Compound & System & Theory & Remark & ΔE$_f$ of the most stable configuration among the sites, q = +2 [eV] & ΔE$_f$ of the most stable configuration among the sites, q = 0 [eV] \\
\hline
low-density amorphous InGaZnO$_4$ (5.53 g/cm³) with an O vacancy & N = 168 atoms, sample 8, E$_F$ − E$_{CBM}$ = 0, with respect to ½O$_2$ & HSE06 (relaxed in HSE06) & a learned potential made the glass; not checked against measurements & 2.93 & 2.61 \\